DFT results

We ran DFT-r2SCAN on FeSi-type GaPd and found that its states at the Fermi level per eV per atom of its element (Pd 4d) is 0.18, its states at the Fermi level per eV per atom of its element (Ga 4s) is 0.072 and its states at the Fermi level per eV per atom of its element (Ga 4p) is 0.24.

We ran DFT-r2SCAN on Fe2TiAl [P4/mmm] and found that its states at the Fermi level per eV per atom of its element (Fe 3d) is 0.60, its states at the Fermi level per eV per atom of its element (Ti 3d) is 0.35 and its states at the Fermi level per eV per atom of its element (Al 3p) is 0.21.

When Zn4CuLa2Ge3 [P-4m2] is calculated with DFT-r2SCAN, the states at the Fermi level per eV per atom of its element (La 5d) is 0.34, the states at the Fermi level per eV per atom of its element (La 4f) is 0.053, the states at the Fermi level per eV per atom of its element (Cu 3d) is 0.048, the states at the Fermi level per eV per atom of its element (Zn 3d) is 0.007, the states at the Fermi level per eV per atom of its element (Ge 4s) is 0.014 and the states at the Fermi level per eV per atom of its element (Ge 4p) is 0.13.

When In2IrBa6 [P21/c] is calculated with DFT-r2SCAN, the states at the Fermi level per eV per atom of its element (Ba 5d) is 0.28, the states at the Fermi level per eV per atom of its element (Ir 5d) is 0.064, the states at the Fermi level per eV per atom of its element (In 5s) is 0.013 and the states at the Fermi level per eV per atom of its element (In 5p) is 0.69.

We ran DFT-r2SCAN on AuAg2Ca [P21/c] and found that its states at the Fermi level per eV per atom of its element (Ca 3d) is 0.36, its states at the Fermi level per eV per atom of its element (Ag 4d) is 0.030 and its states at the Fermi level per eV per atom of its element (Au 5d) is 0.049.

When Sn2Au4MgSr [R-3m] is calculated with DFT-r2SCAN, the states at the Fermi level per eV per atom of its element (Sr 4d) is 0.41, the states at the Fermi level per eV per atom of its element (Au 5d) is 0.068, the states at the Fermi level per eV per atom of its element (Sn 5s) is 0.059 and the states at the Fermi level per eV per atom of its element (Sn 5p) is 0.48.

When Mn2LaC2 [I4/mmm] is calculated with DFT-r2SCAN, the states at the Fermi level per eV per atom of its element (La 5d) is 0.53, the states at the Fermi level per eV per atom of its element (La 4f) is 0.11, the states at the Fermi level per eV per atom of its element (Mn 3d) is 0.66 and the states at the Fermi level per eV per atom of its element (C 2p) is 0.13.

When SnNp3Cs3S8 [R-3m] is calculated with r2SCAN+rVV10, the states at the Fermi level per eV per atom of its element (Np 6d) is 0.15, the states at the Fermi level per eV per atom of its element (Np 5f) is 0.72, the states at the Fermi level per eV per atom of its element (Sn 5s) is 0.55, the states at the Fermi level per eV per atom of its element (Sn 5p) is 0.018 and the states at the Fermi level per eV per atom of its element (S 3p) is 0.18.